DFT results

crystal  symmetry  case  theory  remark  ionization energy [eV]
InB$_4$Sb$_5$  Imm2  (100) surface plane, t$_{film}$ = 3.7 Å  DFT-r2SCAN  -  5.11
ordered In$_{0.4}$Ga$_{0.6}$P$_{0.2}$Sb$_{0.8}$  R3m  (11$\bar{2}$0) surface plane, t$_{film}$ = 6.5 Å  DFT-PBEsol  -  4.79
epsilon-InSe  -  nanosheet, 2 monolayers  SCAN  -  5.87
AlGaNAs  Pmn2$_1$  (100) surface plane, t$_{film}$ = 5.2 Å  r2SCAN+D4  -  5.27
sodium silver iodide (Na$_4$AgI$_5$)  R$\bar{3}$m  (11$\bar{2}$0) surface plane, t$_{film}$ = 4.5 Å  DFT-r2SCAN  -  5.69
manganese tin selenide (MnSnSe$_4$)  C2/m  nanosheet, 1-layer slab  DFT-HSE06  -  5.97
Sr3Bi2  R-3c  (10-11) surface, 10.4 Å film  SCAN+rVV10  -  3.54
actinium thallium selenide (AcTlSe$_2$)  R$\bar{3}$m  (11$\bar{2}$0) surface plane, t$_{film}$ = 13.5 Å  DFT-HSE06  -  4.54
In$_4$HgP$_4$S  R3m  (11$\bar{2}$0) surface plane, t$_{film}$ = 4.2 Å  HLE17  -  6.71
CdZn4S2Te3  Cm  (010) surface, 4.2 Å film  DFT-PBEsol  -  5.61
BeSrAsH  P3m1  (11$\bar{2}$0) surface plane, t$_{film}$ = 9.9 Å  DFT (LDA)  -  4.28
Sn2Te5  C2/m  (010) surface, 8.6 Å film  BEEF-vdW  -  4.95
yttrium bismuth vanadium oxide (YBiV$_2$O$_8$)  I$\bar{4}$m2  (100) surface plane, t$_{film}$ = 3.6 Å  DFT-PBEsol  -  7.05
rubidium silver carbide (RbAgC$_2$)  P4/mmm  (110) surface plane, t$_{film}$ = 18.9 Å  DFT-PBEsol  -  5.03
ordered In$_{0.2}$Al$_{0.8}$As$_{0.4}$Sb$_{0.6}$  Cm  (010) surface plane, t$_{film}$ = 8.5 Å  DFT-r2SCAN  -  5.22
ScAgSe2  P-3m1  (10-10) surface, 6.7 Å film  MVS  -  5.94
CaMgSb2  -  (100) film, about 9 Å thick ({100} on the underlying tetragonal axes), with Zn for the outermost Mg  DFT-PBEsol  -  4.20
potassium iridium sulfide (KIrS$_2$)  R3m  (11$\bar{2}$0) surface plane, t$_{film}$ = 9.2 Å  DFT-PBEsol  -  3.44
radium gold oxide (Ra$_2$AuO$_3$)  Immm  (010) surface plane, t$_{film}$ = 8.9 Å  DFT-HSE06  -  3.90
InAsF$_6$  R$\bar{3}$  (11$\bar{2}$0) surface plane, t$_{film}$ = 11.4 Å  HISS+SOC  -  8.50
ordered In$_{0.75}$Ga$_{0.25}$Se  Cm  nanosheet, 1-layer slab  r2SCAN+D3(BJ)  doubtful  6.12
ordered NaNbSe$_{1.5}$S$_{0.5}$  P3m1  (11$\bar{2}$0) surface plane, t$_{film}$ = 5.2 Å  DFT-HSE06  -  4.56
TlSe-type InKS$_2$  -  (100) surface plane, t$_{film}$ = 15.4 Å  DFT-PBEsol  -  6.07
ordered In$_{0.5}$Ga$_{0.5}$Se$_{0.75}$Te$_{0.25}$  Pm  nanosheet, 2 monolayers  vdW-DF2  -  5.68
ordered Hg$_{0.4}$Zn$_{0.6}$Se$_{0.8}$Te$_{0.2}$  R3m  (010) surface plane, t$_{film}$ = 4.2 Å  DFT-HSE06  -  6.07
SiN2  Pa-3  (110) surface, 6.3 Å film  WC  -  5.50
MoSSe  -  sheet  DFT-r2SCAN  -  5.83
vanadium molybdenum niobium sulfide (VMoNbS$_6$)  Cm  nanosheet, 1-layer slab  DFT-r2SCAN  -  6.01
ordered W$_{0.4}$Mo$_{0.6}$SSe  Cm  nanosheet, 1-layer slab  r2SCAN+rVV10  doubtful  5.83
ordered MoSe$_{0.5}$Te$_{1.5}$  Cm  nanosheet, 1-layer slab  r2SCAN+rVV10  doubtful  5.32
Rb2PdSe2  Immm  (100) surface, 7.6 Å film  DFT (LDA)  -  2.63
In$_2$S$_2$Se  C2/c  (001) surface plane, t$_{film}$ = 11.9 Å  DFT-HSE06  -  6.95